Relaxed structures from a DFT study of a free-standing 0.75 nm thick (101) film of CuAl2 (I4/mcm); 12 atomic layers, both faces Al-terminated and cut 0.34 Å above the next Cu layer, with 4.3 Cl atoms/nm² adsorbed in an ordered layer on the top face

They can include metastable forms, forms that only their symmetry keeps from distorting, and reference structures, such as a clean host or a free molecule. Many lattices were held, and may come from another functional.

A film (8 Al, 1 Cl and 4 Cu atoms), relaxed in PBEsol:
13
Lattice="4.8699 0 0 1.1798 4.7248 0 0 0 21.3" pbc="T T F"
Al 1.867 3.582 7.591
Cu 4.272 3.294 7.869
Al 3.081 1.079 8.186
Al 0.709 1.724 9.377
Cu 5.531 4.272 9.754
Al 3.094 3.633 10.108
Al 3.072 1.183 11.19
Cu 0.658 0.547 11.646
Al 5.532 3.053 11.946
Al 3.174 3.669 13.021
Cu 1.955 1.504 13.514
Al 4.278 1.148 13.701
Cl 0.642 1.24 15.527

A film (8 Al, 1 Cl and 4 Cu atoms), relaxed in PBEsol:
13
Lattice="4.8699 0 0 1.1798 4.7248 0 0 0 21.3" pbc="T T F"
Al 1.802 3.516 7.528
Cu 4.207 3.235 7.812
Al 3.016 1.018 8.132
Al 0.646 1.652 9.309
Cu 5.468 4.198 9.699
Al 3.04 3.554 10.046
Al 3.023 1.121 11.131
Cu 0.62 0.443 11.574
Al 5.487 2.937 11.893
Al 3.131 3.519 12.974
Cu 1.892 1.378 13.458
Al 4.183 0.773 13.626
Cl 0.55 1.01 15.44

A film (8 Al, 1 Cl and 4 Cu atoms), relaxed in PBEsol:
13
Lattice="4.8699 0 0 1.1798 4.7248 0 0 0 21.3" pbc="T T F"
Al 1.679 3.537 7.578
Cu 4.084 3.262 7.864
Al 2.892 1.045 8.185
Al 0.522 1.672 9.352
Cu 5.344 4.219 9.746
Al 2.918 3.571 10.094
Al 2.904 1.142 11.185
Cu 0.5 0.453 11.615
Al 5.366 2.941 11.937
Al 3.005 3.511 13.024
Cu 1.768 1.376 13.503
Al 4.042 0.677 13.665
Cl 0.417 0.948 15.472

A film (8 Al, 1 Cl and 4 Cu atoms), relaxed in PBEsol:
13
Lattice="4.8699 0 0 1.1798 4.7248 0 0 0 21.3" pbc="T T F"
Al 1.701 3.724 7.516
Cu 4.105 3.433 7.797
Al 2.916 1.217 8.117
Al 0.544 1.858 9.302
Cu 5.368 4.403 9.683
Al 2.935 3.76 10.033
Al 2.918 1.313 11.117
Cu 0.509 0.669 11.569
Al 5.387 3.175 11.876
Al 3.028 3.785 12.948
Cu 1.803 1.622 13.441
Al 4.123 1.238 13.621
Cl 0.485 1.307 15.449

A film (8 Al, 1 Cl and 4 Cu atoms), relaxed in PBEsol:
13
Lattice="4.8699 0 0 1.1798 4.7248 0 0 0 21.3" pbc="T T F"
Al 1.724 3.46 7.463
Cu 4.127 3.183 7.748
Al 2.934 0.968 8.07
Al 0.565 1.59 9.232
Cu 5.385 4.137 9.629
Al 2.965 3.486 9.977
Al 2.948 1.061 11.071
Cu 0.543 0.363 11.493
Al 5.41 2.847 11.814
Al 3.045 3.413 12.91
Cu 1.805 1.278 13.385
Al 4.073 0.529 13.542
Cl 0.436 0.859 15.346

A film (8 Al, 1 Cl and 4 Cu atoms), relaxed in r2SCAN:
13
Lattice="4.8699 0 0 1.1798 4.7248 0 0 0 21.3" pbc="T T F"
Al 1.711 3.351 7.459
Cu 4.122 3.191 7.741
Al 2.931 0.976 8.11
Al 0.557 1.609 9.259
Cu 5.396 4.154 9.612
Al 2.965 3.509 9.967
Al 2.958 1.075 11.082
Cu 0.545 0.383 11.498
Al 5.43 2.862 11.798
Al 3.062 3.424 12.88
Cu 1.822 1.294 13.38
Al 4.071 0.496 13.543
Cl 0.39 0.848 15.354
